DFT results

formula	symmetry	case	functional	result	experiment
ordered In0.25Ga0.75N	Pmm2, No. 25	P_N (next to 2 Ga and 2 In), 1 in 16	r²SCAN	lattice constant a 3.286 Å; unit cell dimension b 6.674 Å; unit-cell parameter c 4.658 Å; mean distance between the dopant and its 4 nearest neighbours 2.310 Å; change in cell volume per atom 3.597 %	-
BiVO4	C2, No. 5	Pb_Bi, 1 in 4	HSE06	lattice constant a 7.991 Å; unit cell dimension b 5.901 Å; unit-cell parameter c 5.379 Å; mean distance between the dopant and its 4 nearest neighbours 2.195 Å; change in cell volume per atom 4.426 %	-
Ag2CdGeSe3Te	Cm, No. 8	Bi_Ge, 1 in 4	r²SCAN	lattice constant a 8.618 Å; unit cell dimension b 8.492 Å; unit-cell parameter c 7.549 Å; mean distance between the dopant and its 4 nearest neighbours 2.803 Å; change in cell volume per atom 2.575 %	-
ordered Ga0.75Al0.25P0.5Sb0.5	Pmm2, No. 25	Hg_Ga (site 2 of 3), 4.17% Hg	r²SCAN	lattice constant a 4.070 Å; unit cell dimension b 4.110 Å; unit-cell parameter c 11.72 Å; mean distance between the dopant and its 4 nearest neighbours 2.647 Å; change in cell volume per atom 0.459 %	-
Ge6S3Se2Te	Cm	Sb substituting for Se (site 2 of 2), 1 in 6	PBEsol	lattice constant a 12.84 Å; unit cell dimension b 3.894 Å; unit-cell parameter c 11.26 Å; mean distance between the dopant and its 6 nearest neighbours 2.845 Å; change in cell volume per atom 1.222 %	-
SO3	P21/c, No. 14	Fe_S, 1 in 8	r²SCAN+rVV10	lattice constant a 6.099 Å; unit cell dimension b 4.078 Å; unit-cell parameter c 8.792 Å; mean distance between the dopant and its 2 nearest neighbours 1.561 Å; change in cell volume per atom 1.116 %	-
Rb4AuICl2	P2/m, No. 10	O_Cl (site 2 of 2), 1 in 8	HSE06	lattice constant a 8.475 Å; unit cell dimension b 4.882 Å; unit-cell parameter c 8.546 Å; mean distance between the dopant and its 6 nearest neighbours 3.218 Å; change in cell volume per atom -1.675 %	-
MnFeSn4	I422, No. 97	-	PBEsol	lattice constant a 6.462 Å; unit-cell parameter c 5.284 Å; mass per unit volume 8.814 g cm⁻³; mean nearest-neighbor separation 2.718 Å; smallest interatomic separation 2.642 Å	-
Sb3AsS6	P21/m, No. 11	P_S (site 3 of 6), 1 in 24	r²SCAN+D3(BJ)	lattice constant a 11.51 Å; unit cell dimension b 3.719 Å; unit-cell parameter c 12.09 Å; ⟨d_NN⟩ at the dopant site 2.581 Å; change in cell volume per atom 1.318 %	-
ZnGeAs2	P-4m2, No. 115	In_Ge, 1 in 8	r²SCAN	lattice constant a 3.998 Å; unit-cell parameter c 5.707 Å; mean distance between the dopant and its 4 nearest neighbours 2.620 Å; change in cell volume per atom 1.248 %	-
211 MAX phase Nb2AlC	-	Mg_Al, 25% Mg	r²SCAN	lattice constant a 3.119 Å; unit-cell parameter c 14.19 Å; mean distance between the dopant and its 12 nearest neighbours 3.117 Å; change in cell volume per atom 2.760 %	-
LaYZnAl	F-43m	Zr substituting for La, 1 in 8	r²SCAN	lattice constant a 7.338 Å; mean distance between the dopant and its 8 nearest neighbours 2.983 Å; change in cell volume per atom -2.464 %	-
AuSeO4	I-4, No. 82	-	r²SCAN	lattice constant a 6.271 Å; unit-cell parameter c 4.460 Å; mass per unit volume 6.436 g cm⁻³; mean nearest-neighbor separation 1.751 Å; average distance from Se to its 4 nearest neighbors 1.671 Å	-
Ba4Te2PS7	Cm, No. 8	middle pair	HSE06	lattice constant a 14.49 Å; unit cell dimension b 13.35 Å; unit-cell parameter c 9.519 Å; shortest P···P pair distance d_min 4.260 Å	-
BaNb7O9	P4/mmm	-	r²SCAN	lattice constant a 4.201 Å; unit-cell parameter c 12.44 Å	a = 4.195, c = 12.426 Å (X-ray diffraction)
FeSb2O6	-	(100) film, about 9 Å thick	PBEsol	lattice constant a 4.697 Å; unit cell dimension b 9.448 Å; mean nearest-neighbor separation 1.967 Å; out-of-plane distance between the outermost atoms 8.959 Å	-
Au4In	C2/m, No. 12	-	r²SCAN	lattice constant a 9.361 Å; unit cell dimension b 4.151 Å; unit-cell parameter c 6.619 Å	-
Sr3Pt	P6322, No. 182	-	r²SCAN	lattice constant a 7.429 Å; unit-cell parameter c 7.110 Å; mass per unit volume 4.475 g cm⁻³; mean nearest-neighbor separation 3.014 Å; average distance from Pt to its 6 nearest neighbors 3.014 Å	-
NbS	P3m1, No. 156	Mo_Nb, 1 in 18	r²SCAN	lattice constant a 3.295 Å; unit-cell parameter c 3.310 Å; mean distance between the dopant and its 6 nearest neighbours 2.514 Å; change in cell volume per atom -0.416 %	-
WSe2	-	sheet	r²SCAN	lattice constant a 3.314 Å; out-of-plane distance between the outermost atoms 3.323 Å	-
Rb2PdCl4F2	C2/m	Cs substituting for Rb, 1 in 8	r²SCAN	lattice constant a 11.91 Å; unit cell dimension b 6.819 Å; unit-cell parameter c 6.947 Å; ⟨d_NN⟩ at the dopant site 3.007 Å; change in cell volume per atom 1.713 %	-
In3Ga3AlAs7	Cm, No. 8	-	r²SCAN	lattice constant a 18.09 Å; unit cell dimension b 4.138 Å; unit-cell parameter c 10.12 Å	-
ZnGa3Al12	P4/mmm, No. 123	-	r²SCAN	lattice constant a 4.002 Å; unit-cell parameter c 16.01 Å	-
Si3N4	P1, No. 1	-	HSE06	lattice constant a 5.615 Å; unit cell dimension b 7.746 Å; unit-cell parameter c 7.753 Å	-
Co5Ni6Cu	Cmmm, No. 65	Fe_Co (site 2 of 3), 1 in 15	r²SCAN	lattice constant a 3.509 Å; unit cell dimension b 10.31 Å; unit-cell parameter c 7.114 Å; mean distance between the dopant and its 12 nearest neighbours 2.478 Å; change in cell volume per atom 0.319 %	-
ilmenite-type ZnTiO3	-	-	PBEsol	lattice constant a 5.063 Å; unit-cell parameter c 13.83 Å; mass per unit volume 5.232 g cm⁻³; mean nearest-neighbor separation 1.899 Å; average distance from Zn to its 6 nearest neighbors 2.119 Å	a = 5.08, c = 13.933 Å (ilmenite), density = 5.12 g/cm³ (298 K)
RbCaH2F	P4/mmm, No. 123	-	r²SCAN	lattice constant a 4.488 Å; unit-cell parameter c 4.483 Å	-
AgZn2Ga	P4/mmm	-	r²SCAN	lattice constant a 3.439 Å; unit-cell parameter c 5.341 Å	-
Ti2In5	P4/mbm	Ta substituting for Ti, 1 in 8	r²SCAN	lattice constant a 10.03 Å; unit-cell parameter c 2.987 Å; mean distance between the dopant and its 12 nearest neighbours 3.015 Å; change in cell volume per atom -0.080 %	-
InSbTe2	R-3m, No. 166	-	PBEsol	lattice constant a 4.416 Å; unit-cell parameter c 21.89 Å; mass per unit volume 6.628 g cm⁻³; mean nearest-neighbor separation 3.113 Å; smallest interatomic separation 3.091 Å	-
Pb3SSe2	C2/c, No. 15	Cl_S, 1 in 6	r²SCAN	lattice constant a 7.472 Å; unit cell dimension b 12.99 Å; unit-cell parameter c 7.558 Å; mean distance between the dopant and its 6 nearest neighbours 3.182 Å; change in cell volume per atom 0.852 %	-
Mg2SiO4	Fd-3m	Pb substituting for Si, 1 in 8	r²SCAN	lattice constant a 8.152 Å; mean distance between the dopant and its 4 nearest neighbours 2.037 Å; change in cell volume per atom 3.405 %	-